* isolated neutral N–P diatomic system, lowest state found, head-on (180° c.m. scattering), c.m. energies: scalar-relativistic Hartree-Fock (remark: not checked against measurements) distance of closest approach (at 1000 eV) 0.3123 Å, distance of closest approach (at 3000 eV) 0.1816 Å
* SiC (P63mc), C on Si's site at the triple Shockley stacking fault (5,3) on (0001), 4H polytype, Zhdanov numbers counted towards the Si face, charge 0, relative to its cubic site in the bulk: PBEsol on rescaled r2SCAN geometries (VASP) (remark: not checked against measurements) site energy (0.9 Å from the fault's middle towards the anion face, in cubic stacking) 0.023 eV, site energy (1.6 Å from the fault's middle towards the cation face, in hexagonal stacking) 0.043 eV, site energy (4.1 Å from the fault's middle towards the cation face, in cubic stacking) -0.010 eV
* titanium mononitride (Fm-3m), isolated 2.96 nm thick (100) slab, 14 ML thick: PBEsol on rescaled r2SCAN geometries density of states at the Fermi level 0.399 states/(eV atom)
* F_O in amorphous In-Zn oxide (In:Zn = 1:2), at an O site with original Zn–O bonds of 2.02 and 2.04 Å and In–O bonds of 2.09 and 2.16 Å: DFT (r2SCAN) (remark: a learned potential made the glass; not checked against measurements; one site in one model) reaction energy of filling the O vacancy (negative if favourable) (from ½F2, charge 0 when empty and +1 when filled, Fermi level at the conduction band minimum) -5.01 eV, reaction energy of filling the O vacancy (negative if favourable) (from ½F2, charge +2 when empty and +1 when filled, Fermi level at the conduction band minimum) -4.20 eV
* Cu impurity at the Σ7 (321)[-111] symmetric tilt grain boundary of face-centered cubic Ir, Ir-site substitution, d = 2.5 Å from the GB plane, GB area per solute 0.83 nm²: DFT (r2SCAN) (remark: this method missed its lab check) segregation energy from a substitutional site in bulk Ir (negative if bound) -0.11 eV
* bare ruthenium(0001), reaction HfI4 → HfI3* + I* at a full inhibitor layer of trimethoxy(propyl)silane (bound by Si(nPr)(OMe)3 → SiC6H15O3* + ½ H2; 1.9 per nm²), surface cell area 1.57 nm²: r2SCAN+rVV10 (remark: not checked against measurements; other bonds change too; the inhibitors move aside, over an unknown barrier) reaction energy (from the separated reactants to the adsorbed products) -3.14 eV
* reaction TiOBr2(g) + e⁻ → TiOBr⁺(g) + Br⁻(g) + e⁻: B2GP-PLYP-D3(BJ)//ωB97X-D3(BJ) (remark: not checked against measurements) thermochemical threshold energy at 0 K 8.57 eV
* isolated neutral Ti–Ag diatomic system, lowest-energy state found, with respect to the isolated atoms: scalar-relativistic r2SCAN (remark: not checked against measurements; r2SCAN's free Ti atom has a configuration that isn't the lowest in CCSD(T)) interaction energy (0.9 Å apart) 198.1 eV, interaction energy (1 Å apart) 124.7 eV, interaction energy (1.1 Å apart) 79.88 eV, interaction energy (1.2 Å apart) 51.49 eV, interaction energy (1.3 Å apart) 33.14 eV, interaction energy (1.4 Å apart) 21.23 eV
* Pt(111)/a-SiO2/Pt(111), Pt atom (bonded to 9 Pt at 2.69 to 2.83 Å; in the electrode's outer plane) in a stack: PBEsol ΔSCF on r2SCAN geometries (remark: atoms' shifts narrowly missed their lab check; one small model of the interface; the stack has a lower, rebuilt form) core-level Pt 4f binding-energy shift (relative to the mean line inside the electrode) -0.42 eV, initial-state part of the Pt 4f shift (relative to the mean line inside the electrode) -0.43 eV, final-state (screening) part of the Pt 4f shift (relative to the mean line inside the electrode) 0.01 eV
* polar Pca2₁ HfO2 with cation-site fractions of 12.5% In and 12.5% Nb, zero stress, single Hf24In4Nb4O64 SQS, homogeneous polarization switching via the tetragonal phase: DFT (PBEsol) (remark: the same calculation in r2SCAN+rVV10 missed its lab check; the tetragonal structure is no minimum here, so the path may pass by others; real films switch at far lower fields) intrinsic coercive field from the path's steepest slope (forward) 12.9 MV/cm, intrinsic coercive field from the path's steepest slope (backward) 13.2 MV/cm
* gas-phase reaction MoCl5 + Si(OH)(CH3)(OSiH3)2 → Mo(OSi(CH3)(OSiH3)2)Cl4 + HCl, second reactant: a molecular model of a silanol beside a methyl; surface modeled: a low-k organosilicate: transition-state theory with Eckart tunneling on ωB97M-V//ωB97X-D3(BJ) (remark: not checked against measurements; overstated, as the saddle lies below the reactants) log10 of the rate constant in cm³ molecule⁻¹ s⁻¹ (100 °C, high-pressure limit) -16.3, log10 of the rate constant in cm³ molecule⁻¹ s⁻¹ (200 °C, high-pressure limit) -16.5, log10 of the rate constant in cm³ molecule⁻¹ s⁻¹ (300 °C, high-pressure limit) -16.6, log10 of the rate constant in cm³ molecule⁻¹ s⁻¹ (400 °C, high-pressure limit) -16.6
* the gas-phase reaction MoO2Cl2 + H2 → MoO2HCl + HCl: PBE0-D3(BJ) (remark: not checked against measurements) reaction enthalpy at 298 K 120.6 kJ/mol, reaction entropy at 298 K and 1 bar 33 J/(mol K)
* beta-Si3N4 (P63/m), interstitial Pt, charge 0, atom: N with 3 Si at 1.76 to 1.77 Å and 1 Pt at 2.37 Å, 2.4 Å from the defect: r2SCAN ΔSCF (remark: such values missed their lab check) core-level N 1s binding-energy shift (relative to the same site in the perfect crystal) 0.35 eV, core-level N 1s binding-energy shift (relative to the mean over N's sites in the perfect crystal) 0.45 eV, initial-state part of the N 1s shift (relative to the same site in the perfect crystal) 0.77 eV, final-state (screening) part of the N 1s shift (relative to the same site in the perfect crystal) -0.42 eV
* alpha-quartz silicon dioxide, Se_O, μ_tot(q = +2) = 2 μB, μ_tot(q = +1) = 1 μB, q = +1 in a metastable atomic configuration: DFT (r2SCAN) (remark: the spin is unsure; this method missed its lab check) transition level above valence band (+2/+1) 0.82 eV, transition level below conduction band (+2/+1) 5.79 eV
* gas-phase dissociative attachment (e + Cr(OH)2 → OH⁻ + Cr(OH)): r2SCAN-D4//ωB97X-D3(BJ) (remark: not checked against measurements) thermochemical threshold energy at 0 K 2.43 eV
* gaseous ZrFCl2⁻, singlet, anion of: dichlorofluorozirconium: ωB97X-D3(BJ) (remark: a ground state's spin is unsure) Hirshfeld charge on the Zr atom 0.02 e, Hirshfeld charge on the F atom -0.32 e, Hirshfeld charge on each Cl atom -0.35 e